First-principles data

Cs₂YNpS₄ [P2/m] by HSE06 hybrid DFT -> calculated E_g (direct) 1.81 eV
Tl2Mn(SO4)2·6H2O [P21/c] by HSE06 hybrid DFT -> calculated E_g (direct) 4.96 eV, bandgap calculated with spin–orbit coupling (SOC) 4.67 eV